Calculated properties

crystal, symmetry, method, result
tetragonal AgAlSnTe₄, "I4̄, #82", DSH, computed minimum vertical band gap 1.807 eV
cubic MgTaZn₂, "Fm3̄m, #225", GGA-PBEsol, V/N 15.9 A^3/atom